{"formula": "3C-CSi", "case": "W(Si), 3C polytype, charge 0, spin 1, about Td symmetry, nucleus: Si with 4 C at 1.88 to 1.89 Å, 6.18 Å from the atom with the most spin, mean of 12 alike", "xc": "HSE", "net spin on the atom (in its Voronoi cell) [electrons]": 0.002}
{"formula": "second activated complex formed as HF splits the silicon–oxygen bond of SiF3-OSi(OH)3 (a cluster mimicking SiO2) in aqueous solution", "case": "6 further explicit waters, etchant at 1 mol/L, associative path; at this point: Si-O forms", "xc": "B3LYP-D4/C-PCM", "Si-O distance (bond to the leaving group) [Å]": 1.678, "magnitude of the imaginary frequency [cm-1]": 66, "Si-O distance (forming bond) [Å]": 2.757, "angle between the forming bond and the bond to the leaving group [degrees]": 78}